Calculated properties

An O atom (bonded to 3 Ga; 3.23 Å from the defect) at an O vacancy holding one H (charge +1; as H on metal; the missing O was bonded to 2 Ga and 1 Zn; nearest metals Ga at 1.8 Å, Zn at 2.2 Å, Ga at 2.8 Å, Ga at 3.1 Å and Ga at 3.3 Å) in amorphous Ga-Zn mixed oxide with a molar Ga-to-Zn ratio of 2:1 was studied in r2SCAN meta-GGA (remark: such values missed their lab check; a learned potential made the glass), where its C_Q(¹⁷O) equals 5.88 MHz and its quadrupolar asymmetry equals 0.66. Ga on Sr's site in cubic SrTiO3 [Pm-3m] was studied in HSE06 hybrid DFT (remark: this method missed its lab check), where its most positive stable charge state equals 1 e and its minimum stable charge q_min equals -1 e. Within harmonic transition-state theory on r2SCAN+rVV10//rev-vdW-DF2, the reaction AlH(Cp)* → AlH* + (Cp)* on Al-terminated Al3Ti(110) (remark: the same calculation in rev-vdW-DF2 missed its lab check on barriers; the saddle has no imaginary mode on a rigid slab) is found to have a log10(kf/s⁻¹) at 200 °C of 6.0, a log10(kf/s⁻¹) at 300 °C of 7.2, a log10(kf/s⁻¹) at 400 °C of 8.1 and a log10 of the reverse rate coefficient in s⁻¹ per surface site at 300 °C, for unit coverages of the reacting species of 10.5. The reaction O-H* + MoO2Cl2 → O-MoO2Cl* + HCl at a full inhibitor layer of CF3COOH (bound by CF3COOH + OH* → C2O2F3* + H2O; 3.6 per nm²), less one molecule per cell, on amorphous Al2O3 surface with an OH density of 7.2 nm⁻² (in-plane cell area 1.11 nm², pressure of the gas 10 Pa) was studied in transition-state theory on rev-vdW-DF2//r2SCAN+rVV10 (remark: not checked against measurements; one patch of a glass that a learned potential made; the slab has a lower form; with estimated vibrations), where its activation energy of the reaction from the adsorbed state, from the local Arrhenius slope at 400 °C equals 0.89 eV, its lg(k/s⁻¹) for the reaction starting from the adsorbed state, 400 °C equals 6.6, its log10 of the back-reaction rate constant in s⁻¹ at 400 °C equals 10.3 and its lg of the reactive collision probability at the surface at 400 °C equals -5.2. Within HSE06-D3//r2SCAN+rVV10, H2O adsorbed on H-terminated 4H-SiC(0001), with one H on each top Si atom (molecular adsorbate, areal density 1.02 nm⁻²) (remark: not checked against measurements) is found to have an adsorption energy (negative if bound) of -0.12 eV. Within ωB97M-V//ωB97X-D3(BJ), the gas-phase dissociation GeHMe2Cl⁻ → GeHMeCl⁻ + CH3 (remark: not checked against measurements; the ion is at best metastable; a dipole-bound anion wouldn't show in this basis) is found to have a 0 K dissociation energy of 1.08 eV. HCl-induced Ge-Ge bond breaking in Ge(GeH3)(OH)2-GeH3 (a germanium cluster model) in water (extra explicit H2O: 3, etchant: 1 mol/L, preassociated, pathway: direct, no adduct) was studied in LC-ωPBE-D3(BJ)/SMD//B3LYP-D4 (remark: this method missed its lab check; ωB97M-V's barriers for Ge and SiGe are far above those from measured etch rates), where its activation free energy at 25 °C (largest rise from the reactants or any earlier minimum, on or off the pathway) equals 141.3 kJ/mol and its log10 of the Eyring rate constant per bond (s⁻¹) at 25 °C and 1 M preassociated etchant equals -12.0. Within CCSD(T)//ωB97X-D3(BJ), the gas-phase dissociative electron attachment e⁻ + HfMeF3 → HfMeF2⁻ + F (remark: not checked against measurements) is found to have an Eth (thermochemical, 0 K) of 6.09 eV. Within ωB97M-V without VV10//ωB97X-D3(BJ), gaseous Ru(CO)4(NCMe) (name: (acetonitrile)tetracarbonylruthenium) (remark: not checked against measurements) is found to have an α_iso (static, electronic) of 19.9 Å³. Within r2SCAN meta-GGA, Ca on the In site (CaIn) in bixbyite In2O3 (Wyckoff 24d, CN = 6 (O), d_avg = 2.19 Å) is found to have a dNN(Ca–O) at q = -1 of 2.24 Å and an off-center displacement of Ca (charge state -1) of 0.01 Å. An O atom (bonded to 2 In and 2 Zn; 2.95 Å from the defect) at an O vacancy holding one H (charge -1; as H on metal; the missing O was bonded to 2 In, 1 Ga and 1 Zn; nearest metals Ga at 1.7 Å, Zn at 2.6 Å, In at 2.6 Å, In at 3.0 Å and Zn at 3.4 Å) in underdense amorphous InGaZnO4 of density 4.75 g/cm³ was studied in r2SCAN meta-GGA (remark: not checked against measurements; a learned potential made the glass; it may ionize in a larger cell; metals trap two of the electrons, and in HSE06 such forms are almost never as stable as charge +1; includes a lasting rearrangement of the glass; without the cell's charged background, about 0.2 eV higher per unit of positive charge; with the core hole its sign may differ), where its O 1s XPS binding energy shift (initial-state approximation) referenced to the mean of all O sites in the defect-free film equals 0.50 eV and its initial-state oxygen 1s core-electron binding energy minus that of the same atom without the defect equals 0.32 eV. An O atom (bonded to 4 Zn; 2.73 Å from the defect) at interstitial H (charge +1; as a hydroxyl; nearest metals Zn at 2.4 Å, Zn at 2.6 Å, Zn at 2.6 Å, Zn at 2.6 Å and Zn at 2.7 Å) in amorphous Ga-Zn oxide (Ga:Zn = 1:5) was studied in r2SCAN meta-GGA (remark: not checked against measurements; a learned potential made the glass; without the cell's charged background, about 0.2 eV higher per unit of positive charge; with the core hole its sign may differ), where its O 1s XPS binding energy shift (initial-state approximation) referenced to the mean of all O sites in the defect-free film equals 0.08 eV and its initial-state oxygen 1s core-electron binding energy minus that of the same atom without the defect equals 0.21 eV. Within GGA-PBEsol, a single Rh adatom on the Al-terminated surface of the CsCl-type RhAl(111) slab (bulk-terminated, minimum-surface-energy termination) (remark: the same calculation in r2SCAN missed its lab check on pure metals' adatoms; this ideal face wouldn't be stable in equilibrium) is found to have a migration energy barrier of 2.24 eV and an activation energy Q for diffusion, formation plus migration, at exact stoichiometry and 300 °C of 2.56 eV. gaseous CrMe (name: methylchromium) was studied in ωB97M-V without VV10//ωB97X-D3(BJ) (remark: not checked against measurements), where its α_iso (static, electronic) equals 10.9 Å³. HfCl4 on Ge(100)-(2×1) bearing an OH–H pair on every dimer in the same-side (non-alternating) arrangement along the row (coverage 0.78 per nm², reacted: split into HfOHCl3 (with OH from the surface, on O) and Cl (on Ge), 1 Hf-Cl bond opened) was studied in HSE06-D3//r2SCAN+rVV10 (remark: not checked against measurements; other products may be lower), where its ΔE_ads, reactive, from the gas phase (exothermic < 0) equals -1.92 eV. Within harmonic transition-state theory on optB88-vdW//rev-vdW-DF2, the decomposition IrF* ⟶ Ir* + F* over Al/Ir-terminated IrAl(110) (remark: the same calculation in rev-vdW-DF2 missed its lab check on barriers) is found to have a log10(kf/s⁻¹) at 200 °C of 2.0, a log10(kf/s⁻¹) at 300 °C of 3.9, a log10(kf/s⁻¹) at 400 °C of 5.2 and a log10 of the reverse rate coefficient in s⁻¹ per surface site at 300 °C, for unit coverages of the reacting species of 4.1.